DFT results

- theta-TaN [P-6m2], (11-20) surface, 8.8 Å film: DFT-r2SCAN DOS near E<sub>F</sub> (about ±0.2 eV) 0.474 states/eV per atom